First-principles data

monoclinic SbTaBr₈ (P2/m, monoclinic) / PBE+D3(BJ) / CBM effective mass 0.51 m₀
tetragonal PdAg₃ (I4/mmm, tetragonal), uniaxially strained by +3% along [001], zero transverse strain / PBEsol / mean density of states in a window of roughly ±0.2 eV centred on E_F 0.308 states/eV per atom / mean carrier speed at the Fermi energy 9.617 10⁵ m/s
GeSSe, 2D form / PBE (remark: without LO-TO splitting) / ω_max(Γ) 360 cm⁻¹
tetragonal CsIn₄Se₃ (P4/mmm, tetragonal) / PET-OMAD-S (machine-learned potential) (remark: without LO-TO splitting) / ω_max(Γ) 124 cm⁻¹
orthorhombic NaLiAu₂Ge₂ (Imm2, orthorhombic), (100) in-plane biaxial strain of +0.8% / r²SCAN / longest Li bond length in the first coordination shell 3.711 Å / lattice strain Δd/d_0 of the (100) planes -0.823 %
monoclinic ordered W₀.₅Mo₀.₅O₃ (P2₁, monoclinic), (001) in-plane biaxial strain of +1.6% / WC / volume 13.8 Å³ per atom
HfN (P63mc) / WC / theoretical E_gap 0.00 eV; vs observed: HfN (Fm-3m): band gap 0 eV (a metal, no gap)
D022 TaAl3 (I4/mmm), -1% uniaxial strain along [001] / PBE (remark: without LO-TO splitting) / ω_max(Γ) 349 cm⁻¹
orthorhombic TiSi (Cmmm, orthorhombic) / PBEsol (remark: without LO-TO splitting) / ω_max(Γ) 364 cm⁻¹
monoclinic RbYAg₈ (C2/m, monoclinic) / PET-OMAD-S (machine-learned potential) / bulk modulus 58 GPa
tetragonal Rb₆BiAs (P4/mmm, tetragonal), 1.5 GPa / PBE (remark: doubtful: the gap is so narrow that the bands may be inverted) / m_h* (harmonic average over directions) 0.920 m₀
orthorhombic BN (Fmm2, orthorhombic) / rev-vdW-DF2 / m_h* (harmonic average over directions) 0.924 m₀
monoclinic ordered Sn₀.₇₅Ge₀.₂₅Te₂ (P2/m, monoclinic) / PBE / theoretical E_gap 0.00 eV
trigonal CaZnO₂ (P3m1, trigonal) / SevenNet-0 (machine-learned potential) / volume 15.2 Å³ per atom
tetragonal PbTiO₃ / SCAN / theoretical minimum direct band gap 2.630 eV
monoclinic MgV₂O₆ (C2/m, monoclinic) / PBE / m_h* (harmonic average over directions) 3.182 m₀